Calculations on the gas-phase reaction MoF6 + C6H5OH → Mo(OC6H5)F5 + HF (second reactant: a molecular model of a phenolic hydroxyl; surface modeled: an oxidised carbon mask, or a resist) with PBE0-D3(BJ)//ωB97X-D3(BJ) (remark: not checked against measurements) yield an enthalpy change of the reaction at 298 K of -29.2 kJ/mol.
With DFT (r2SCAN), we obtain for Cu on the Ga site in CuAu-I ordered InGaAs2 (space group P-4m2) (ordered alloy, lowest-energy configuration for each charge state) (remark: not checked against measurements) a V_rel (q = -2, EF = VBM) of -5.1 Å3, a relaxation volume (charge state -2, electron reservoir at the CBM) of -35.9 Å3, a change in formation energy per unit tensile biaxial strain in the (001) plane for charge state -2 with the Fermi level at the valence band maximum of 81 meV/% and a uniaxial-stress strain coefficient of the formation energy along [100], indexed in the tetragonal cell, tensile strain positive, q = -2, Fermi energy at the valence-band edge of 40 meV/%.
With LAK ΔSCF on r²SCAN geometries, we obtain for the nearest metal to an H on metal at interstitial H (charge -1) in a-InGaZnO4 model prepared by cooling at 3 K/ps (remark: not checked against measurements; a learned potential made the glass; without the cell's charged background, about 0.2 eV higher per unit of positive charge; some sites include a lasting rearrangement of the glass; most sites probably have a lower form) a Ga 2p BE shift vs. the defect-free film's Ga mean (average of 6 Ga sites) of -0.25 eV, a lowest Ga 2p binding energy shift among 6 Ga sites with respect to the Ga average in the defect-free film of -0.42 eV and a Ga 2p core-level binding energy shift relative to the Ga average in the defect-free film (maximum over 6 sites where the atom is Ga) of -0.09 eV.
Calculations on the reaction Hf(NMe2)4 → C8H23HfN4* + H* (by C-H scission; Hf(NMe2)4 = tetrakis(dimethylamido)hafnium) at a full inhibitor layer of N,N-dimethylaniline (bound by PhNMe2 → C8H10N* + ½ H2; 2.0 per nm²), less one molecule per cell, on W(110) (clean surface) (1.48 nm² supercell) with rev-vdW-DF2//r²SCAN+rVV10 (remark: not checked against measurements) yield a transition-state level, with the zero of energy at the separated reactants of -0.34 eV, a transition-state energy relative to the adsorbed state of 0.45 eV, a change in transition-state energy due to the inhibitor (inhibited − uninhibited, most favorable site on each) of 2.70 eV and an E(adsorbed products) − E(separated reactants) of -1.46 eV.